DFT results

## vacant O site near the boundary between non-crystalline Y2O3 and non-crystalline SiO2, 5.3 Å from interface 1 in a-Y2O3, coordinated by 3 Y
HISS results
remark: one site in one model; a lower structure may be missing; the same calculation in HSE06 missed its lab check
E(+2/+1) − EV, with EV of amorphous Y2O3: 4.08 eV